Task: estimate the DFT (r2SCAN) result for Ba2Si3O6(TeO3)2 in P213, #198.
Answer: formation energy from the elements -2.43 eV per atom

Task: estimate the DFT (r2SCAN) result for the (010) surface of MgZnTe2 in Pna21.
Answer: γ_surf 0.30 J m⁻²